{"compound": "ordered Ba0.5Sr0.5FCl", "space_group": "Imma, No. 74", "system": "(110) surface, 4.3 Å thick layer", "method": "PET-MAD-S 1.6+D3(BJ) (machine-learned potential)", "surface energy σ [J/m^2]": 0.5}
{"compound": "Cu2ClBr", "space_group": "Pmc21", "method": "SevenNet-0 (machine-learned potential)", "ΔH_f [eV/atom]": -0.4}
{"compound": "rock-salt CdO", "system": "(110) surface, 5.0 Å thick layer", "method": "r2SCAN", "electronic DOS in a window of about ±0.2 eV centered on the Fermi energy [states/eV per atom]": 0.271}
{"compound": "AgPb", "space_group": "Pm-3m, No. 221", "system": "(110) surface, 15.5 Å thick layer", "method": "PBE", "electronic DOS in a window of about ±0.2 eV centered on the Fermi energy [states/eV per atom]": 0.465}
{"compound": "TaMoCN", "space_group": "P3m1, No. 156", "system": "(11-20) surface, 5.9 Å thick layer", "method": "revPBE", "remark": "doubtful", "density of states at the Fermi energy [states/eV per atom]": 0.374}
{"compound": "ordered W0.5Mo0.5SO", "space_group": "Cmmm, No. 65", "method": "revTPSS", "electronic DOS in a window of about ±0.4 eV centered on the Fermi energy [states/eV per atom]": 0.544}
{"compound": "NbWS4", "space_group": "Pm, No. 6", "system": "ultrathin sheet, number of layers: 2", "method": "LDA+SOC", "electronic DOS in a window of about ±0.2 eV centered on the Fermi energy [states/eV per atom]": 0.482}
{"compound": "CuSnO2", "space_group": "P4mm, No. 99", "system": "ultrathin sheet, number of layers: 2", "method": "PBE+D3(BJ)", "remark": "doubtful: the k-mesh, or the interpolation on it, may be too coarse", "WF [eV]": 5.2}
{"compound": "LiBeAs", "space_group": "P4/nmm, No. 129", "system": "neutral vacant As site (Va_As), supercell size: 48 atoms", "method": "LDA", "remark": "doubtful", "total spin magnetic moment of the cell [Bohr magnetons]": 0.002, "largest local spin magnetic moment μ_spin [Bohr magnetons]": 0.000}
{"compound": "alpha-quartz SiO2", "space_group": "P3221, No. 154", "system": "(0001) surface, 5.5 Å thick layer", "method": "r2SCAN", "EA [eV]": 4.5, "lab value": "SiO2 (amorphous): electron affinity = 0.9 eV (298 K)"}
{"compound": "HfAgGe", "space_group": "I4/mmm", "system": "neutral Ag-on-Ge antisite, 30-atom cell, from the pure elements", "method": "PBE", "remark": "doubtful: it includes the strain energy of another functional's geometry", "defect formation energy [eV]": 1.9}
{"compound": "Ba4ZrO6", "space_group": "R-3c, No. 167", "method": "SevenNet-0 (machine-learned potential)", "V/N [Å^3/atom]": 19}
{"compound": "VTaGeSi3", "space_group": "P4mm, No. 99", "method": "LDA", "electronic DOS in a window of about ±0.4 eV centered on the Fermi energy [states/eV per atom]": 0.362}
{"compound": "post-perovskite CaIrO3", "method": "vdW-DF-cx", "electronic DOS in a window of about ±0.4 eV centered on the Fermi energy [states/eV per atom]": 0.511, "spin polarization near E_F [%]": -7.00, "largest local spin magnetic moment μ_spin [Bohr magnetons]": 0.310}
{"compound": "Pb2AlTaO6", "space_group": "P4/mmm, No. 123", "system": "neutral vacant O site (Va_O) (next to 2 Ta), supercell size: 30 atoms", "method": "PBE", "average displacement of first-nearest-neighbor atoms away from the defect site [angstrom]": 0.037, "largest host-atom relaxation distance [angstrom]": 0.111}
{"compound": "LiOH", "space_group": "P4/nmm, No. 129", "system": "Mn-for-Li substitution (Mn_Li), on 1 of 16 sublattice sites", "method": "rev-vdW-DF2", "ΔE_sub [eV]": 4.0}